a-InGaZnO4 obtained at a quenching rate of 270 K ps⁻¹, Zn atom (with a share of the trapped electrons; neighbours O at 1.91, 2.00 and 2.36 Å; nearest metal Zn at 2.50 Å; 1.67 Å from the defect) at an O vacancy holding one H (charge -1; as H on metal; the missing O was bonded to 1 In, 1 Ga and 2 Zn; nearest metals Zn at 1.7 Å, Zn at 1.8 Å, Ga at 1.8 Å, In at 2.6 Å and Zn at 3.3 Å) by r²SCAN (remark: not checked against measurements; a learned potential made the glass; it may ionize in a larger cell; metals trap two of the electrons, and in HSE06 such forms are almost never as stable as charge +1; without the cell's charged background, about 0.2 eV higher per unit of positive charge; with the core hole its sign may differ) → initial-state contribution to the Zn 1s binding energy shift from the average over Zn atoms in the defect-free film 0.59 eV, initial-state chemical shift of the Zn 1s XPS binding energy from the same atom's defect-free value 0.38 eV
Si–C scission (cluster: Si(OH)F2-CH3, model for: low-k OSG, etchant: aq. OH⁻), associative pathway, 3 additional explicit waters, etchant concentration 1 mol/L by DLPNO-CCSD(T)/CBS//B3LYP-D4 plus ωB97M-V/SMD solvation (remark: this method missed its lab check) → Gibbs energy change ΔG for forming the prereaction complex from the separated reactants at 25 °C -25.0 kJ mol⁻¹, free energy of TS1 with respect to the isolated reactants at 25 °C (Si–O formation with 2 H transfers) 42.0 kJ mol⁻¹, Gibbs energy of the addition intermediate at 25 °C measured from the isolated reactants -28.3 kJ mol⁻¹, relative Gibbs energy of TS2 at 25 °C (Si-C cleavage and 2 H transfers, separated reactants = 0) 127.2 kJ mol⁻¹, Gibbs free energy of the product complex relative to the separated reactants at 25 °C -135.7 kJ mol⁻¹
bare Mo(110) surface, MoCl5 adsorbed on a full inhibitor layer of methanesulfonic acid (bound by MeSO3H → CH3SO3* + ½ H2; 5.9 per nm²), less one molecule per cell,, 1.54 nm² periodic slab model by rev-vdW-DF2//r2SCAN+rVV10 (remark: not checked against measurements; the adsorbed precursor is ionized, so this holds only at about one per cell; the reference layer relaxed to a lower form) → molecular adsorption energy (negative if bound) -2.42 eV
polar orthorhombic (Pca21) ZrO2 with Ga on 3.12% of the cation sites, Sc on 3.12% of the cation sites and compensating vacancies on 1.56% of the O sites, stress-free, one quasi-random Zr30GaScO63 cell, uniform polarization reversal through the tetragonal structure by r²SCAN (remark: not checked against measurements) → barrier height for polarization switching 36.4 meV per formula unit, energy of the switched state relative to the initial state, with the dopant sites unchanged 30.3 meV per formula unit, spontaneous polarization P_s (half the switched charge along c) 44.7 μC/cm2
elementary step SiH2Cl2* + * → SiHCl2* + H* on CoSi2(111) with Si termination by harmonic transition-state theory on RPBE//rev-vdW-DF2 (remark: the saddle is mainly another motion than the bond's breaking; the reactant is unbound in this method, so this means little) → 200 °C forward rate constant, log10(k/s⁻¹) 8.7, 300 °C forward rate constant, log10(k/s⁻¹) 9.3, 400 °C forward rate constant, log10(k/s⁻¹) 9.7
O vacancy near an interface of the Hf0.5Zr0.5O2/SiO2/Si(001) stack, 2.3 Å into the amorphous SiO2 from interface 3, the second interface of SiO2 with Hf0.5Zr0.5O2, at a site bonded to 2 Si by HISS (remark: one site in one model; includes a wider rearrangement of the stack; not converged with the cell's size; the same calculation in HSE06 missed its lab check) → Fermi energy relative to the Si VBM at which charge states +2 and 0 are equally stable 0.20 eV
amorphous TiO2 with 4.1 OH per nm², reaction O-H* + Hf(NO3)4 → O-Hf(NO3)3* + HNO3, 1.46 nm² cell, gas at 10 Pa by transition-state theory on HSE06-D3(BJ)//r2SCAN+rVV10 (remark: r2SCAN+rVV10 missed its lab check on sticking probabilities; one patch of a glass that a learned potential made) → Arrhenius activation energy of the reaction from the adsorbed state at 250 °C 0.72 eV, log10 of the surface reaction rate constant relative to the adsorbed state, k in s⁻¹, T = 250 °C 6.5, log10 of the rate constant of the reverse reaction in s⁻¹ at 250 °C 11.8, lg of the reactive collision probability at the surface at 250 °C 0.0
the gas-phase reaction Hf(SiH3)Cl3 → HfCl3 + SiH3 by a collision-limit estimate on r2SCAN-D4//PBE0-D3(BJ) (remark: not checked against measurements) → upper-limit estimate of log10(k_∞ / s⁻¹) at T = 200 °C -8.5, upper-limit estimate of log10(k_∞ / s⁻¹) at T = 300 °C -3.9, upper-limit estimate of log10(k_∞ / s⁻¹) at T = 400 °C -0.7
fragmentation of the adsorbed Ru(TMM)(CO)3 complex into surface-bound Ru(CO)3 and TMM species on the ruthenium (10-15) surface, tmm: trimethylenemethane by rev-vdW-DF2 (remark: this method missed its lab check; an earlier saddle may be higher; it probably has a faster way to split; no saddle was found on the path) → maximum energy along the proposed reaction path, relative to the adsorbed reactant 0.25 eV, E_a,app along the proposed path (gas-phase reactant as reference) -4.52 eV
net deposition reaction RuH2(PF3)4 (g) + 6 Al(C2H5)3 (g) -> RuAl6 (s) + 4 PF3 (g) + 18 C2H4 (g) + 10 H2 (g) by optB88-vdW//rev-vdW-DF2 (remark: this method missed its lab check, putting depositions too far uphill) → electronic energy change of the reaction, ΔE 16.26 eV, Gibbs reaction energy at 200 °C, all gases at 1 bar each -2.16 eV, Gibbs reaction energy at 300 °C, all gases at 1 bar each -5.41 eV, Gibbs reaction energy at 400 °C, all gases at 1 bar each -8.63 eV
Re(0001) with 3.8×10¹⁴ Cl/cm² on its terrace, etch step *ReCl4 + *Cl → ReCl5(g) (the Re is an adatom, and takes Cl from the terrace), in-plane supercell area: 1.05 nm2 by r2SCAN+rVV10 → rhenium-chlorine distance in the transition-state geometry, for the bond that forms 3.21 Å, Re-Cl distance at the transition state, a bond that the reaction breaks, shorter of two 3.28 Å, r‡(Re-Cl), longer of two cleaved bonds 4.32 Å, lower-bound estimate of the imaginary harmonic frequency at the transition state 116 cm^-1
amorphous multicomponent oxide with In, Ga and Zn cations in a mole ratio of 10:1:1, In atom (bonded to 6 O; to 5 O without the defect; 3.64 Å from the defect) at an O vacancy (charge 0; the missing O was bonded to 3 In; nearest metals In at 1.3 Å, In at 1.9 Å, In at 2.5 Å, In at 3.6 Å and In at 3.6 Å) by r²SCAN (remark: such values missed their lab check, which had only other elements; a learned potential made the glass; includes a lasting rearrangement of the glass) → indium-115 quadrupolar coupling C_Q -271 MHz, EFG asymmetry parameter η 0.69